Computed values

## dialuminum trisulfide in R-3c, no. 167
DFT (PBEsol) results
V/N: 17 Å³ per atom

## CuCrO4 in Cmcm
r2SCAN+U results
calculated density: 4.28 g/cm³